Computed values

Q: What does GFN1-xTB (tight binding) give for ordered Ga₀.₅Al₀.₅P in No. 115 (-1% biaxial strain in the (001) plane)?
A: The strain energy per atom is 1.455 meV atom⁻¹ and the average in-plane normal stress (+ tensile, − compressive) is -1.082 GPa.

Task: estimate the Tersoff (force field) result for ordered Ge₀.₆₂₅Si₀.₃₇₅ in No. 156 (+3% biaxial strain in the (0001) plane, other dimensions held).
Answer: strain energy per atom 23.83 meV atom⁻¹ and average in-plane normal stress (+ tensile, − compressive) 5.548 GPa

Task: estimate the PBEsol result for wurtzite ZnSe in P63mc (+1% biaxial strain in the (0001) plane).
Answer: strain energy per atom 1.446 meV atom⁻¹ and average in-plane normal stress (+ tensile, − compressive) 1.279 GPa

Q: What does MACE-MPA-0 (machine-learned potential) give for ordered Ge₀.₂₅Si₀.₇₅ in No. 8 (+0.75% uniaxial strain along [100])?
A: The strain energy per atom is 0.447 meV atom⁻¹ and the uniaxial stress (+ tensile, − compressive) is 0.907 GPa.